vertical PtSeTe/PdSe2 heterostructure of monolayers | r²SCAN+rVV10 with HSE06 band edges (remark: this method failed a lab check: barrier for holes) | Ev(PdSe2) - Ev(PtSeTe) -1.03 eV
vertical MgCl2/Sb2Te3 heterostructure of monolayers | r²SCAN+rVV10 with HSE06 band edges (remark: this method failed a lab check: barrier for holes) | Ev(Sb2Te3) - Ev(MgCl2) 4.05 eV